Nb4GaTe6Se2 (Imm2), neutral Nb-on-Te antisite (site 2 of 3), 26-atom cell
functional: r2SCAN
DOS within ~0.4 eV of EF: 0.461 states/eV per atom

tetragonal CuNiZr4 (I422), Hf dopant on a Zr site (HfZr), substituted fraction x = 1/16
functional: HSE06
remark: doubtful: the cells may differ in a second way, such as a distortion that only some of them made, so their differences needn't come from the stated change
DOS within ~0.4 eV of EF: 0.784 states/eV per atom

monoclinic TiZrSiGe (Pm), neutral Zr-on-Ti antisite (ZrTi) (7-fold site), 32-atom supercell
functional: LDA
remark: doubtful: the average over energy may be far from the value at the Fermi level itself, and can even change the other way
DOS within ~0.4 eV of EF: 0.424 states/eV per atom

hexagonal AlHf3N2 (P6_3/mmc), neutral Al-on-Hf antisite (AlHf) (6-fold site), 48-atom supercell
functional: PBEsol
DOS within ~0.4 eV of EF: 0.396 states/eV per atom

monoclinic GaZn7Pd4La (Cm), small pair separation
functional: HSE06
remark: doubtful: the cells may differ in a second way, such as a distortion that only some of them made, so their differences needn't come from the stated change
DOS within ~0.4 eV of EF: 0.373 states/eV per atom

tetragonal YSi3 (I4/mmm), Yb dopant on an Y site (YbY) (site 1 of 2), substituted fraction x = 1/8
functional: r2SCAN
remark: doubtful: the average over energy may be far from the value at the Fermi level itself, and can even change the other way
DOS within ~0.4 eV of EF: 0.363 states/eV per atom

hexagonal scandium monosulfide (P6_3/mmc), W dopant on a Sc site (WSc), substituted fraction x = 1/16
functional: SOGGA
DOS within ~0.4 eV of EF: 0.448 states/eV per atom

Ti8C4NO3 (R-3m), neutral Ti vacancy (next to 3 C, 1 N and 2 O), 32-atom cell
functional: r2SCAN+D3(BJ)
DOS within ~0.4 eV of EF: 0.333 states/eV per atom

TiMo2SiC4 (P3m1), neutral Ti vacancy, 32-atom cell
functional: PBEsol
DOS within ~0.4 eV of EF: 0.323 states/eV per atom

1T-zirconium ditelluride, Pb dopant on a Zr site (PbZr), x_Pb = 11.1%
functional: rVV10
DOS within ~0.4 eV of EF: 0.393 states/eV per atom

tetragonal MnNi3La2Ge4 (P-4m2), In dopant on a Ge site (InGe) (site 1 of 3), substituted fraction x = 1/16
functional: r2SCAN
DOS within ~0.4 eV of EF: 0.537 states/eV per atom
electron spin polarization in an energy window around EF: 1.46 %
total spin moment per cell: 15.04 Bohr magnetons
largest local magnetic moment (spin contribution): 3.831 Bohr magnetons

monoclinic Cu3NiPt (C2), Pd dopant on a Ni site (PdNi), substituted fraction x = 1/7
functional: r2SCAN
DOS within ~0.4 eV of EF: 0.825 states/eV per atom

D022 niobium trialuminide (I4/mmm), Cd dopant on a Nb site (CdNb), x_Cd = 11.1%
functional: r2SCAN
DOS within ~0.4 eV of EF: 0.205 states/eV per atom

tetragonal CoLaC (P4_2/mmc)
functional: HSE06
DOS within ~0.4 eV of EF: 0.402 states/eV per atom

monoclinic Al7Rh2Ru5 (P2/m), Ag dopant on a Ru site (AgRu) (site 2 of 3), substituted fraction x = 1/10
functional: PBEsol
DOS within ~0.4 eV of EF: 0.519 states/eV per atom

orthorhombic Mo2Zr3HfSi4 (Amm2)
functional: HISS
DOS within ~0.4 eV of EF: 0.252 states/eV per atom
ΔE_mix vs. P4/mbm Hf2MoSi2 and P4/mbm Zr2MoSi2: -0.192 meV atom⁻¹

trigonal Zn3PdPt2Zr3 (P31m), Al dopant on a Zn site (AlZn), substituted fraction x = 1/9
functional: HSE06
DOS within ~0.4 eV of EF: 0.490 states/eV per atom

tetragonal Al5NiY (P4/mmm), Sc dopant on an Y site (ScY), substituted fraction x = 1/4
functional: HSE06
DOS within ~0.4 eV of EF: 0.267 states/eV per atom

monoclinic CuIrCa4 (C2/c)
functional: PBEsol
DOS within ~0.4 eV of EF: 0.541 states/eV per atom

hexagonal MoW4N5 (P-6m2)
functional: r2SCAN
DOS within ~0.4 eV of EF: 0.533 states/eV per atom

cubic Bi3Zr4 (I-43d), Sb dopant on a Bi site (SbBi), substituted fraction x = 1/12
functional: LDA
DOS within ~0.4 eV of EF: 0.818 states/eV per atom

trigonal Al3Pt2 (P-3m1), Mo dopant on a Pt site (MoPt), substituted fraction x = 1/18
functional: HSEsol
DOS within ~0.4 eV of EF: 0.232 states/eV per atom

Mg4ZrNb3N8 (R-3m), neutral N vacancy (next to 3 Mg and 3 Nb), 32-atom cell
functional: PBEsol
DOS within ~0.4 eV of EF: 0.282 states/eV per atom

tetragonal Cu2NiPt (I4/mmm), Rh dopant on a Ni site (RhNi), substituted fraction x = 1/8
functional: vdW-DF-C09
DOS within ~0.4 eV of EF: 1.381 states/eV per atom
electron spin polarization in an energy window around EF: -10.63 %
total spin moment per cell: 1.882 Bohr magnetons
largest local magnetic moment (spin contribution): 0.210 Bohr magnetons

monoclinic tantalum ditelluride (C2/m), La dopant on a Ta site (LaTa) (site 2 of 2), x_La = 5.56%
functional: optB88-vdW
remark: doubtful: the cells may differ in a second way, such as a distortion that only some of them made, so their differences needn't come from the stated change
DOS within ~0.4 eV of EF: 0.436 states/eV per atom

monoclinic Sr4PSe2 (P2_1/m), C dopant on a P site (CP), substituted fraction x = 1/4
functional: PBEsol
DOS within ~0.4 eV of EF: 0.419 states/eV per atom

monoclinic Zn6Cu5Pd (C2/m), In dopant on a Zn site (InZn) (next to 6 Cu, 2 Pd and 4 Zn), substituted fraction x = 1/18
functional: HSE06
remark: doubtful: it relaxed to a cell whose proportions differ from the given one's by over 8%
DOS within ~0.4 eV of EF: 0.214 states/eV per atom

trigonal HgLiCsF6 (P312), neutral H interstitial (H_i), 27-atom supercell
functional: r2SCAN+SOC
remark: doubtful: the cells may differ in a second way, such as a distortion that only some of them made, so their differences needn't come from the stated change
DOS within ~0.4 eV of EF: 0.408 states/eV per atom

tetragonal Al4Ni2CoTi (P4/mmm), Nb dopant on a Ti site (NbTi), substituted fraction x = 1/4
functional: optB88-vdW
DOS within ~0.4 eV of EF: 0.569 states/eV per atom

tetragonal Al2Zn4Ca (I4/mmm), neutral Zn vacancy defect (VZn), 28-atom supercell
functional: PBEsol
DOS within ~0.4 eV of EF: 0.352 states/eV per atom

Pt4MgGa5 (Cm)
functional: HSE06
DOS within ~0.4 eV of EF: 0.217 states/eV per atom
ΔE_mix vs. P-3m1 Pt2Mg3 and P-3m1 Pt2Ga3: -37.42 meV atom⁻¹

ScFeIrRh (F-43m)
functional: PBEsol
DOS within ~0.4 eV of EF: 0.850 states/eV per atom
electron spin polarization in an energy window around EF: -57.62 %
largest local magnetic moment (spin contribution): 3.192 Bohr magnetons